Relaxed structures from a DFT study of Hf(MeCp)N adsorbed on Hf/N-terminated HfN(100)

They can include metastable forms and reference structures, such as a clean host or a free molecule. Learned potentials proposed many of the starting structures, and made any amorphous part.

A slab (C6H7Hf41N41), relaxed in rev-vdW-DF2 with the first 40 atoms held:
95
Lattice="10.1277 0 0 0 10.1277 0 0 0 27.5" pbc="T T F"
N 0.01 0 6
Hf 5.074 0 6
N 3.048 1.013 6
Hf 8.112 1.013 6
Hf 1.023 2.026 6
N 6.087 2.026 6
Hf 4.061 3.038 6
N 9.125 3.038 6
N 2.035 4.051 6
Hf 7.099 4.051 6
Hf 0.01 5.064 6
N 5.074 5.064 6
Hf 3.048 6.077 6
N 8.112 6.077 6
N 1.023 7.089 6
Hf 6.087 7.089 6
N 4.061 8.102 6
Hf 9.125 8.102 6
Hf 2.035 9.115 6
N 7.099 9.115 6
Hf 0.01 0 8.265
N 5.074 0 8.265
Hf 3.048 1.013 8.265
N 8.112 1.013 8.265
N 1.023 2.026 8.265
Hf 6.087 2.026 8.265
N 4.061 3.038 8.265
Hf 9.125 3.038 8.265
Hf 2.035 4.051 8.265
N 7.099 4.051 8.265
N 0.01 5.064 8.265
Hf 5.074 5.064 8.265
N 3.048 6.077 8.265
Hf 8.112 6.077 8.265
Hf 1.023 7.089 8.265
N 6.087 7.089 8.265
Hf 4.061 8.102 8.265
N 9.125 8.102 8.265
N 2.035 9.115 8.265
Hf 7.099 9.115 8.265
Hf 5.065 0.01 10.53
Hf 8.147 1.036 10.521
Hf 4.036 3.034 10.525
Hf 7.125 4.035 10.512
Hf 0.01 5.024 10.522
Hf 3.034 6.06 10.526
Hf 6.088 7.087 10.508
N 4.058 8.098 10.544
Hf 9.138 8.117 10.524
Hf 2.024 9.139 10.528
N 0.011 0.009 10.57
N 3.035 1.02 10.569
Hf 1.009 2.034 10.611
N 6.091 2.025 10.553
N 9.128 3.038 10.585
N 2.028 4.045 10.567
N 5.083 5.059 10.557
N 8.116 6.078 10.563
N 1.022 7.083 10.563
N 7.099 9.123 10.561
Hf 6.072 2.025 12.695
Hf 5.084 5.074 12.698
Hf 8.108 6.104 12.703
Hf 1.027 7.092 12.707
Hf 4.063 8.082 12.693
Hf 7.08 9.109 12.704
Hf 3.117 0.968 12.774
N 8.082 0.996 12.761
N 1.04 2.018 12.834
N 4.08 3.051 12.793
Hf 2.086 4.12 12.807
N 7.073 4.066 12.808
N 0.001 5.098 12.762
N 6.087 7.084 12.843
N 2.045 9.096 12.814
N 5.099 10.117 12.845
Hf 10.111 10.057 12.801
N 3.052 6.091 12.868
N 9.118 8.09 12.862
Hf 9.06 3.07 13.099
H 4.016 0.104 15.047
Hf 1.03 2.046 14.986
N 9.424 2.882 15.009
H 5.457 2.277 15.407
H 4.464 3.759 15.545
C 3.259 0.65 15.619
C 4.695 2.791 16.022
H 1.713 9.197 16.046
C 2.099 0.067 16.231
C 3.478 1.936 16.201
H 5.174 2.999 16.991
C 2.431 2.163 17.126
C 1.607 0.994 17.175
H 2.317 3.05 17.746
H 0.728 0.861 17.803

A slab (C6H7Hf41N41), relaxed in rev-vdW-DF2 with the first 40 atoms held:
95
Lattice="10.1277 0 0 0 10.1277 0 0 0 27.5" pbc="T T F"
N 0.01 0 6
Hf 5.074 0 6
N 3.048 1.013 6
Hf 8.112 1.013 6
Hf 1.023 2.026 6
N 6.087 2.026 6
Hf 4.061 3.038 6
N 9.125 3.038 6
N 2.035 4.051 6
Hf 7.099 4.051 6
Hf 0.01 5.064 6
N 5.074 5.064 6
Hf 3.048 6.077 6
N 8.112 6.077 6
N 1.023 7.089 6
Hf 6.087 7.089 6
N 4.061 8.102 6
Hf 9.125 8.102 6
Hf 2.035 9.115 6
N 7.099 9.115 6
Hf 0.01 0 8.265
N 5.074 0 8.265
Hf 3.048 1.013 8.265
N 8.112 1.013 8.265
N 1.023 2.026 8.265
Hf 6.087 2.026 8.265
N 4.061 3.038 8.265
Hf 9.125 3.038 8.265
Hf 2.035 4.051 8.265
N 7.099 4.051 8.265
N 0.01 5.064 8.265
Hf 5.074 5.064 8.265
N 3.048 6.077 8.265
Hf 8.112 6.077 8.265
Hf 1.023 7.089 8.265
N 6.087 7.089 8.265
Hf 4.061 8.102 8.265
N 9.125 8.102 8.265
N 2.035 9.115 8.265
Hf 7.099 9.115 8.265
Hf 8.112 1.01 10.506
Hf 1.036 2.041 10.525
N 6.083 2.02 10.545
Hf 4.05 3.064 10.53
Hf 7.087 4.061 10.53
Hf 0.046 5.086 10.518
Hf 6.061 7.084 10.529
Hf 9.15 8.087 10.509
Hf 2.035 9.075 10.522
Hf 5.059 10.111 10.526
N 0.013 0.002 10.563
N 3.048 1.007 10.563
N 9.123 3.046 10.559
N 2.037 4.06 10.567
N 5.061 5.07 10.565
Hf 3.037 6.083 10.61
N 8.117 6.076 10.553
N 1.026 7.088 10.582
N 4.053 8.096 10.568
N 7.109 9.11 10.56
Hf 0.006 0.028 12.702
Hf 3.051 1.016 12.707
Hf 6.088 2.006 12.695
Hf 9.104 3.031 12.702
Hf 8.104 6.072 12.69
Hf 7.108 9.125 12.7
N 8.111 1.006 12.841
N 4.07 3.022 12.816
Hf 2.001 3.974 12.803
N 7.126 4.04 12.844
Hf 5.145 5.023 12.775
N 10.105 5.046 12.758
N 3.067 6.064 12.836
N 6.108 7.102 12.815
N 9.097 8.118 12.803
Hf 4.106 8.172 12.806
N 2.026 9.149 12.76
N 5.076 0.014 12.868
N 1.014 2.011 12.863
Hf 0.952 7.128 13.096
H 6.135 4.48 14.978
Hf 3.026 6.079 14.98
N 1.304 6.95 15.005
C 5.298 4.896 15.55
H 4.002 3.089 15.908
H 6.009 6.982 16.001
C 4.247 4.121 16.147
C 5.309 6.174 16.197
C 3.628 4.9 17.152
C 4.286 6.172 17.171
H 1.919 3.663 17.585
H 4.024 7.006 17.82
C 2.508 4.465 18.05
H 1.826 5.296 18.279
H 2.903 4.084 19.005

A slab (C6H7Hf41N41), relaxed in rev-vdW-DF2 with the first 40 atoms held:
95
Lattice="10.1277 0 0 0 10.1277 0 0 0 27.5" pbc="T T F"
N 0.01 0 6
Hf 5.074 0 6
N 3.048 1.013 6
Hf 8.112 1.013 6
Hf 1.023 2.026 6
N 6.087 2.026 6
Hf 4.061 3.038 6
N 9.125 3.038 6
N 2.035 4.051 6
Hf 7.099 4.051 6
Hf 0.01 5.064 6
N 5.074 5.064 6
Hf 3.048 6.077 6
N 8.112 6.077 6
N 1.023 7.089 6
Hf 6.087 7.089 6
N 4.061 8.102 6
Hf 9.125 8.102 6
Hf 2.035 9.115 6
N 7.099 9.115 6
Hf 0.01 0 8.265
N 5.074 0 8.265
Hf 3.048 1.013 8.265
N 8.112 1.013 8.265
N 1.023 2.026 8.265
Hf 6.087 2.026 8.265
N 4.061 3.038 8.265
Hf 9.125 3.038 8.265
Hf 2.035 4.051 8.265
N 7.099 4.051 8.265
N 0.01 5.064 8.265
Hf 5.074 5.064 8.265
N 3.048 6.077 8.265
Hf 8.112 6.077 8.265
Hf 1.023 7.089 8.265
N 6.087 7.089 8.265
Hf 4.061 8.102 8.265
N 9.125 8.102 8.265
N 2.035 9.115 8.265
Hf 7.099 9.115 8.265
Hf 5.074 0.002 10.506
Hf 8.127 1.03 10.526
Hf 1.023 2.066 10.522
Hf 4.036 3.054 10.509
Hf 7.125 4.057 10.529
Hf 3.012 6.055 10.519
Hf 6.098 7.08 10.53
Hf 9.136 8.077 10.53
Hf 2.022 9.099 10.525
N 7.103 9.12 10.545
N 0.01 0.006 10.563
N 3.045 1.011 10.563
N 6.077 2.03 10.56
N 9.133 3.044 10.568
N 2.032 4.052 10.582
Hf 0.021 5.057 10.611
N 5.069 5.064 10.553
N 8.125 6.07 10.565
N 1.021 7.081 10.567
N 4.062 8.095 10.559
Hf 3.052 0.985 12.703
Hf 6.078 2.015 12.7
Hf 5.081 5.068 12.69
Hf 4.081 8.109 12.702
Hf 7.098 9.134 12.695
Hf 0.007 10.124 12.707
N 5.075 0.006 12.841
N 1.032 1.991 12.761
N 4.088 3.022 12.803
Hf 9.08 2.968 12.805
N 7.078 4.038 12.815
N 10.118 5.076 12.837
N 3.08 6.094 12.758
Hf 8.041 6.117 12.775
N 6.059 7.1 12.844
Hf 1.057 7.166 12.804
N 9.116 8.119 12.816
N 8.11 0.998 12.868
N 2.044 9.129 12.863
Hf 2.105 4.013 13.096
N 1.754 4.191 15.005
Hf 0.031 5.061 14.98
H 7.046 6.651 14.976
C 7.883 6.235 15.549
H 9.173 8.046 15.915
H 7.177 4.146 15.993
C 7.874 4.956 16.192
C 8.93 7.012 16.152
C 8.894 4.959 17.17
C 9.547 6.233 17.157
H 1.118 7.479 17.605
H 9.157 4.124 17.818
C 0.533 6.669 18.062
H 1.22 5.842 18.288
H 0.131 7.041 19.018

A slab (C6H7Hf41N41), relaxed in rev-vdW-DF2 with the first 40 atoms held:
95
Lattice="10.1277 0 0 0 10.1277 0 0 0 27.5" pbc="T T F"
N 0.01 0 6
Hf 5.074 0 6
N 3.048 1.013 6
Hf 8.112 1.013 6
Hf 1.023 2.026 6
N 6.087 2.026 6
Hf 4.061 3.038 6
N 9.125 3.038 6
N 2.035 4.051 6
Hf 7.099 4.051 6
Hf 0.01 5.064 6
N 5.074 5.064 6
Hf 3.048 6.077 6
N 8.112 6.077 6
N 1.023 7.089 6
Hf 6.087 7.089 6
N 4.061 8.102 6
Hf 9.125 8.102 6
Hf 2.035 9.115 6
N 7.099 9.115 6
Hf 0.01 0 8.265
N 5.074 0 8.265
Hf 3.048 1.013 8.265
N 8.112 1.013 8.265
N 1.023 2.026 8.265
Hf 6.087 2.026 8.265
N 4.061 3.038 8.265
Hf 9.125 3.038 8.265
Hf 2.035 4.051 8.265
N 7.099 4.051 8.265
N 0.01 5.064 8.265
Hf 5.074 5.064 8.265
N 3.048 6.077 8.265
Hf 8.112 6.077 8.265
Hf 1.023 7.089 8.265
N 6.087 7.089 8.265
Hf 4.061 8.102 8.265
N 9.125 8.102 8.265
N 2.035 9.115 8.265
Hf 7.099 9.115 8.265
Hf 5.034 0 10.522
Hf 8.128 0.999 10.524
Hf 1.045 1.989 10.519
Hf 4.046 3.013 10.509
Hf 7.097 4.051 10.506
Hf 0.019 5.076 10.53
Hf 3.043 6.102 10.529
N 8.107 6.08 10.545
Hf 6.07 7.104 10.527
Hf 9.15 8.113 10.53
N 3.047 1.009 10.582
N 6.088 2.022 10.563
N 9.133 3.039 10.559
N 2.035 4.046 10.553
N 5.069 5.055 10.559
N 1.03 7.102 10.565
N 4.055 8.11 10.568
Hf 2.042 9.126 10.611
N 7.093 9.115 10.563
N 0.019 10.126 10.567
Hf 6.115 2.03 12.703
Hf 9.118 3.058 12.702
Hf 2.032 4.059 12.69
Hf 5.084 5.055 12.7
Hf 8.093 6.075 12.695
Hf 7.103 9.112 12.708
N 5.109 0.009 12.76
Hf 10.062 0.034 12.803
N 1.006 2.057 12.758
N 4.077 3.066 12.803
N 7.093 4.052 12.841
N -0.001 5.037 12.843
N 3.061 6.055 12.814
Hf 0.98 7.019 12.774
Hf 4.132 8.057 12.806
N 9.108 8.093 12.817
N 2.023 9.095 12.836
N 8.098 1.022 12.862
N 6.101 7.087 12.869
Hf 3.087 1.083 13.096
N 2.912 0.729 15.005
H 0.485 6.003 14.975
Hf 2.043 9.134 14.98
C 0.901 6.841 15.546
H 9.213 8.108 15.945
H 3.006 6.152 15.958
C 2.194 6.844 16.172
C 0.122 7.869 16.168
C 2.209 7.845 17.17
C 0.926 8.482 17.155
H 4.308 7.86 17.656
H 0.631 9.315 17.791
C 3.346 8.164 18.094
H 3.4 9.238 18.316
H 3.229 7.63 19.051

A slab (C6H7Hf41N41), relaxed in rev-vdW-DF2 with the first 40 atoms held:
95
Lattice="10.1277 0 0 0 10.1277 0 0 0 27.5" pbc="T T F"
N 0.01 0 6
Hf 5.074 0 6
N 3.048 1.013 6
Hf 8.112 1.013 6
Hf 1.023 2.026 6
N 6.087 2.026 6
Hf 4.061 3.038 6
N 9.125 3.038 6
N 2.035 4.051 6
Hf 7.099 4.051 6
Hf 0.01 5.064 6
N 5.074 5.064 6
Hf 3.048 6.077 6
N 8.112 6.077 6
N 1.023 7.089 6
Hf 6.087 7.089 6
N 4.061 8.102 6
Hf 9.125 8.102 6
Hf 2.035 9.115 6
N 7.099 9.115 6
Hf 0.01 0 8.265
N 5.074 0 8.265
Hf 3.048 1.013 8.265
N 8.112 1.013 8.265
N 1.023 2.026 8.265
Hf 6.087 2.026 8.265
N 4.061 3.038 8.265
Hf 9.125 3.038 8.265
Hf 2.035 4.051 8.265
N 7.099 4.051 8.265
N 0.01 5.064 8.265
Hf 5.074 5.064 8.265
N 3.048 6.077 8.265
Hf 8.112 6.077 8.265
Hf 1.023 7.089 8.265
N 6.087 7.089 8.265
Hf 4.061 8.102 8.265
N 9.125 8.102 8.265
N 2.035 9.115 8.265
Hf 7.099 9.115 8.265
Hf 5.062 0.01 10.53
Hf 8.149 1.035 10.519
Hf 4.036 3.033 10.528
Hf 7.125 4.036 10.509
Hf 0.01 5.024 10.522
Hf 3.034 6.06 10.527
Hf 6.087 7.088 10.506
N 4.058 8.097 10.545
Hf 9.139 8.118 10.524
Hf 2.025 9.141 10.53
N 0.012 0.009 10.568
N 3.036 1.02 10.565
Hf 1.012 2.033 10.61
N 6.092 2.026 10.553
N 9.129 3.038 10.582
N 2.028 4.045 10.567
N 5.083 5.059 10.559
N 8.116 6.079 10.563
N 1.022 7.084 10.563
N 7.098 9.123 10.559
Hf 6.079 2.022 12.69
Hf 5.083 5.075 12.7
Hf 8.108 6.105 12.702
Hf 1.027 7.094 12.708
Hf 4.063 8.083 12.695
Hf 7.08 9.109 12.702
Hf 3.119 0.971 12.774
N 8.081 0.996 12.759
N 1.043 2.014 12.836
N 4.083 3.052 12.813
Hf 2.081 4.123 12.805
N 7.072 4.068 12.803
N 0.001 5.1 12.759
N 6.086 7.084 12.841
N 2.045 9.099 12.818
N 5.102 10.118 12.843
Hf 10.105 10.053 12.804
N 3.051 6.092 12.869
N 9.117 8.089 12.862
Hf 9.056 3.077 13.096
H 4.127 0.46 14.975
Hf 1.008 2.041 14.98
N 9.409 2.904 15.005
C 3.299 0.896 15.547
H 4.012 3.002 15.909
H 2.019 9.228 15.995
C 3.316 2.2 16.147
C 2.269 0.14 16.194
C 1.675 0.97 17.171
C 2.323 2.247 17.152
H 2.34 4.355 17.593
H 0.846 0.695 17.821
C 2.025 3.408 18.053
H 0.952 3.482 18.28
H 2.562 3.303 19.01
